Calculated properties

Within GGA-PBEsol, the band of the torsion of OH bonded to Si (one mode per cell) at the reacting site after the step O-H* + Si(nPr)(OMe)3 → O-Si(nPr)(OMe)2* + MeOH on amorphous SiO2 with a surface OH density of 4.1 nm⁻² (lateral cell size 1.5 nm²) (remark: not checked against measurements; one small patch, and a learned potential made the glass; the product may have lower forms; less sure, as it couples to atoms that were held; rough, from few k-points) is found to have an infrared intensity (per cell, summed over both in-plane directions) of 170 km/mol.
The band of the bend of CH bonded to two C (mixed with the bend of CH bonded to two C and Cu; bend of NH bonded to C and two Cu; the 2nd highest in wavenumber of 8 such; one mode per cell) at the reacting site after the step aniline → NHPh* + H* (aniline dissociates at a bond to H) on uncovered (111) face of copper (lateral cell size 0.9 nm²) was studied in r²SCAN+rVV10 (remark: not checked against measurements; the product may have lower forms), where its infrared intensity (per cell, field normal to the surface) equals 1.4 km/mol.
The etch step (*N)2SiF2 + HF(g) + NH3(g) → (*N)SiF3 + *NH + NH3(g) (HF breaking the Si-N back bond, with NH3 as the proton's relay; once the site has reacted with 1 HF; the site also has a dative bond to *NH2) on β-Si3N4(0001) with a mixed termination of 6.0 OH nm⁻² and 6.0 NH nm⁻² (periodic slab with a lateral area of 1.50 nm²) was studied in r²SCAN+rVV10 (remark: this method missed its lab check on barriers; a higher saddle may lie on the way; a lower path may exist; the saddle covers only a later part of the step; the surface is metastable, as it has a lower form), where its transition-state energy (relative to the separated reactants) equals -0.15 eV.
The reaction O-H* + O-WF5* → (O)2WF4* + HF (later ligand exchange; following O-H* + WF6 → O-WF5* + HF; the grafted W is bonded to one O of the surface) on hydroxylated α-Al2O3(0001), with 15.3 bridging OH per nm² (1.37 nm² cell) was studied in HSE06-D3(BJ)//r²SCAN+rVV10 (remark: r2SCAN+rVV10 missed its lab check on barriers), where its activation barrier equals 1.39 eV and its reverse barrier (from the adsorbed products) equals 1.76 eV.